Simulation summary

mBJ predicts that MgCa3S2O2 (space group Cmmm) has a directionally averaged hole effective mass (harmonic mean) of 1.326 m₀.